{"compound": "tetragonal Rh2Fe3", "space_group": "P4/mmm", "method": "DFT (r2SCAN)", "formation enthalpy [eV atom⁻¹]": -0.2}
{"compound": "monoclinic Zn11CuTi", "space_group": "C2/m", "method": "DFT (r2SCAN)", "net magnetic moment μ [Bohr magnetons per atom]": 0.0}
{"compound": "monoclinic CrCaRbO4", "space_group": "P21/m", "method": "hybrid DFT (HSE06)", "max abs(m) in Cr atomic spheres [μB]": 0.76}
{"compound": "Rb2AgBr3", "space_group": "Pnma", "method": "r²SCAN+rVV10", "electric field gradient V_zz at Ag [×10²¹ V/m²]": -0.60, "(V_xx − V_yy)/V_zz at the Ag site": 0.95}
{"compound": "Ba2LuAuO6", "space_group": "Fm-3m", "method": "hybrid DFT (HSE06)", "calculated smallest direct gap [eV]": 3.13, "calculated E_gap with SO coupling [eV]": 3.10, "calculated spin-orbit-corrected direct band-gap energy [eV]": 3.10}
{"compound": "orthorhombic Mg2Y4C", "space_group": "Cmmm", "method": "DFT (r2SCAN)", "n(Y 4d) per atom summed over filled states": 2.2, "E_F-referenced center of mass of the occupied Y 4d partial DOS [eV]": -1.34, "n(C 2p) per atom summed over filled states": 3.4, "E_F-referenced center of mass of the occupied C 2p partial DOS [eV]": -2.29}
{"compound": "BaCa2Mg2Ga2", "space_group": "R-3m", "method": "DFT (r2SCAN)", "(ρλ)_max (worst transport axis) [×10⁻¹⁶ Ω m²]": 65.6}
{"compound": "tetragonal Sn5BiTe4", "space_group": "I4/mmm", "method": "r²SCAN+rVV10", "wavelength of the reflectance dip [nm]": 510, "reflectivity at the dip wavelength [%]": 72}